Simulation summary

monoclinic HfO₂ (P2₁/c), Cuᵢ center, charge 0, spin 1/2, about C1 symmetry, nucleus: Hf with 7 O at 2.08 to 2.30 Å and 1 Cu at 2.57 Å, 2.57 Å from the atom with the most spin; r2SCAN on HSE06 geometries (remark: hardly checked against measurements for such a metal; this charge is never the stable one; the orbital term is left out, and may be large; the isotropic part lacks core polarization); A_iso(¹⁷⁷Hf): 25.0 MHz; b(¹⁷⁷Hf) in A∥ = a + 2b: 7.43 MHz